According to CCSD(T)-corrected RPA+rSE//r²SCAN+rVV10, MeNH2 adsorbed on α-cristobalite SiO2(101) with 4.9 single silanols per nm² (coverage 0.61 per nm², intact) (remark: this method missed its lab check) has an adsorption energy E_ads (negative = exothermic) of -0.79 eV.
At the ωB97M-V//r²SCAN+rVV10 level, HCl adsorbed on hydroxylated monoclinic HfO2(-111), with 2.3 terminal OH, 2.3 bridging OH and 2.3 H2O per nm² (associative (non-dissociative) adsorption at 0.76 nm⁻²) (remark: not checked against measurements; at best metastable, as a reacted form is lower in r2SCAN+rVV10) shows an adsorption energy E_ads (negative = exothermic) of -0.33 eV.
At the RPBE level, atomic F adsorbed on bare Mo(110) (coverage 0.89 per nm²) (remark: the same calculation in r2SCAN+rVV10 missed its lab check) shows an adsorption energy E_ads (negative = exothermic) of -4.66 eV and an adsorption energy referenced to half a gas-phase F2 molecule of -3.67 eV.
According to rev-vdW-DF2, HNEt2 adsorbed on bare Ru(0001) (associative (non-dissociative) adsorption at 0.99 nm⁻²) (remark: the same calculation in r2SCAN+rVV10 missed its lab check) has an adsorption energy E_ads (negative = exothermic) of -1.44 eV.